Computed values

When Th2Al in I4/mcm is calculated with r²SCAN, the W_adh with Al(111) (DFT, r²SCAN) is 1.89 J/m^2, the interface energy γ_int with the (111) face of aluminum from r²SCAN is 0.32 J/m^2 and the r2SCAN wetting ratio with Al(111) is 1.001.